Simulation summary

Q: What does r²SCAN give for a (1 1 0)-oriented B20 PtAl surface?
A: The workfunction is 4.65 eV.